Computed values

Crystal; Space group; Method; Transverse speed of sound in a polycrystal [km/s]; Elastic Debye temperature [K]
NaLiMg2V2O8; Amm2, #38; CHGNet 0.3.0 (machine-learned potential); 2.843; 416.3